PW91 run on LiSbS2 in P-3m1 finished: directionally averaged hole effective mass (harmonic mean) = 0.678 m₀
DFT (PBEsol) run on tetragonal LiH2N, under biaxial strain of -3% in the (110) plane (remark: doubtful) finished: directionally averaged hole effective mass (harmonic mean) = 4.126 m₀